| compound | system | functional | remark | interfacial Hf–Ru contact density (Hf in the film, Ru in the electrode) [per nm²] | minimum distance between Hf in the film and Ru in the electrode [angstrom] | average length of interfacial contacts between Hf atoms of the film and Ru atoms of the electrode [angstrom] |
|---|---|---|---|---|---|---|
| MFM capacitor at V = 0 (film: Pca21 Hf0.5Zr0.5O2 (111), both electrodes: Ru (0001)) | 6 cation planes thick, ordered alloy, hcp Ru strained to fit the film, abrupt single-domain model, polarization counted from cubic fluorite, with Al in place of the metal of the electrode's first plane at its top interface, polarized away from the top interface, at the interface that the polarization points toward | r²SCAN+rVV10 | not checked against measurements | 13.3 | 2.96 | 3.26 |